Q: What does PET-OMAD-S+D3(BJ) (machine-learned potential) give for a two-dimensional crystal of Bi2 S2 Te1 (space group R3m) (number of layers: 1)?
A: The cleavage energy Ecl is 0.66 J m-2.

Q: What does r²SCAN give for Cd substituting for Mg in Mg2MnRh3 (space group P4/mmm) (1 in 8)?
A: The lattice parameter a is 3.072 angstrom, the cell length c is 9.273 angstrom, the average bond length at the dopant site (14 nearest neighbors) is 2.881 angstrom and the relative change in volume per atom is 0.986 %.

Task: estimate the PBEsol result for the (110) surface of Y5CuGa4 (space group P4/mmm) (4.9 Å film).
Answer: near-Fermi-level density of states (DOS, window half-width ≈ 0.2 eV) 0.886 states/eV per atom

Q: What does r²SCAN give for the Ca1 In2 La1 Rh4(11-20) surface (space group P-6m2) (film thickness 9.1 Å)?
A: The workfunction is 3.43 eV.

Q: What does PBEsol+SOC give for Ca1 Ir2 Nb1 Zn1 (space group F222)?
A: The volume is 18.7 A^3/atom.

Q: What does LDA give for the (10-10) surface of Ti6CuTe2 (space group P-62m) (6.1 Å film)?
A: The workfunction is 3.68 eV.

Task: estimate the PBEsol result for neutral interstitial Ir in Ag1 Ba2 Ir3 Sn4 (space group P-4m2) (simulation box of 30 atoms).
Answer: near-Fermi-level density of states (DOS, window half-width ≈ 0.4 eV) 0.626 states/eV per atom

Task: estimate the r²SCAN result for the chalcopyrite In0.5Ga0.5As(110) surface (film thickness 6.2 Å).
Answer: surface energy γ 0.67 J m-2

Task: estimate the r²SCAN result for the (100) surface of V4Al3 (space group I4/mmm) (7.8 Å film).
Answer: surface energy γ 2.49 J m-2

Q: What does r²SCAN0 give for an Y atom occupying a La lattice site (7-fold site) in Au1 La3 S6 (space group P-1) (1 of 9 replaced)?
A: The calculated maximum gap around the Fermi energy is 2.504 eV and the calculated gap between the highest occupied and lowest unoccupied levels is 2.504 eV.

Task: estimate the PET-MAD-S 1.6 (machine-learned potential) result for a neutral Sc vacancy defect (site 2 of 4) in ordered Sc0.625In0.375N (space group P2/m) (32-atom cell, chemical potentials of the pure elements).
Answer: formation energy E_f 9.77 eV

Q: What does r²SCAN give for Cu2 Ga3 Sc1 (space group P6/mmm)?
A: The lattice parameter a is 5.147 angstrom, the cell length c is 4.003 angstrom, the density is 6.893 g/cm³, the mean NN distance is 2.573 angstrom and the average distance from Ga to its 8 nearest neighbors is 2.533 angstrom.

Task: estimate the PET-MAD-S 1.6 (machine-learned potential) result for a Si atom occupying a Ge lattice site (site 2 of 3) in ordered Sn0.4Ge0.6 (space group C2/m) (1 of 18 replaced).
Answer: substitution energy E_sub 0.18 eV

Q: What does r²SCAN+rVV10 give for Pd substituting for Ni in Ni2SiO4 (space group Fd-3m) (1 in 8)?
A: The largest local magnetic moment (spin contribution) is 1.686 μ_B.

Q: What does r²SCAN give for the Be1 Ge1 Te4 Tl2(001) surface (space group I-42m) (film thickness 6.5 Å)?
A: The surface energy γ is 0.49 J m-2.

Task: estimate the PET-OMat-S (machine-learned potential) result for the La2 Pd1 Rh2(101) surface (space group P4/mbm) (film thickness 5.1 Å).
Answer: surface energy γ 0.87 J m-2

Q: What does r²SCAN give for the Al2 Ge2 Yb1(0001) surface (space group P-3m1) (film thickness 6.7 Å) (remark: 4f levels left out)?
A: The VBM depth below vacuum is 4.37 eV.

Task: estimate the PBEsol result for the Ag1 Au1 Mg1 Sr1(11-20) surface (space group R3m) (film thickness 11.7 Å).
Answer: near-Fermi-level density of states (DOS, window half-width ≈ 0.2 eV) 0.399 states/eV per atom

Q: What does rVV10 give for Bi1 Ga1 Ge3 Te6 (space group Cm)?
A: The lattice parameter a is 7.373 angstrom, the unit-cell parameter b is 4.265 angstrom and the cell length c is 21.60 angstrom.

Q: What does HSE06+SOC give for an Er atom occupying a Mg lattice site in magnesium cyanamide (MgCN2) (space group R-3m) (1 of 16 replaced) (remark: doubtful)?
A: The calculated maximum gap around the Fermi energy is 1.447 eV, the total magnetization of the cell is 1.7 μ_B, the largest local magnetic moment (spin contribution) is 1.786 μ_B and the maximum on-site orbital magnetic moment (absolute value) is 1.822 μ_B.

Q: What does HSEsol give for the Al2 Rh1 Ru1(110) surface (space group Fm-3m) (film thickness 6.3 Å)?
A: The workfunction is 4.79 eV.

Task: estimate the r²SCAN result for Co1 Ir5 Ni1 Ru5 (space group Imm2).
Answer: volume 13.5 A^3/atom

Q: What does PBEsol give for ordered Mg0.8Zn0.2Ag (space group P4/mmm)?
A: The volume is 17.1 A^3/atom.

Task: estimate the r²SCAN result for the Bi2 F2 O1 S1(110) surface (space group Pmc2_1) (film thickness 6.9 Å).
Answer: VBM depth below vacuum 6.69 eV